Within DFT (LDA), Ag2Cu3NiSn2 (Amm2) is found to have a density of states N(E) averaged over approximately EF ± 0.4 eV of 0.387 states/eV per atom.